Simulation summary

- Zn3CuO4 (Pm-3m): HSE06+D3(BJ) (remark: doubtful: the cell and its end members may not have kept one structure) energy of mixing from ZnO and CuO in the Fm-3m structure -2.174 meV/atom